We ran ωB97M-V/SMD//B3LYP-D4 with no outer waters on [TiF3(OH)(H2O)2]⁻(aq) (S = 1/2 state in an octahedral environment) and found that its intrinsic atomic orbital (IAO) charge of the Ti atom is 1.40 e, its IAO charge per coordinated F (avg.) is -0.67 e, its intrinsic atomic orbital (IAO) charge of the hydroxo ligand is -0.62 e, its mean IAO charge of the aqua ligands is 0.11 e, its IAO partial charge of the most positively charged hydrogen atom is 0.427 e and its unpaired spin population on the Ti atom is 0.96.
We ran ωB97M-V/SMD//B3LYP-D4 with no outer waters on [Ti(C2O4)2(OH)(H2O)]⁻(aq) (distorted octahedral, singlet, ligand bound by 4 carboxyl O; ligand, in any protonation state: oxalate) and found that its intrinsic atomic orbital (IAO) charge of the Ti atom is 1.52 e, its mean intrinsic atomic orbital charge per oxalate ligand is -1.24 e, its intrinsic atomic orbital (IAO) charge of the hydroxo ligand is -0.26 e, its IAO charge on the water ligand is 0.22 e and its IAO partial charge of the most positively charged hydrogen atom is 0.450 e.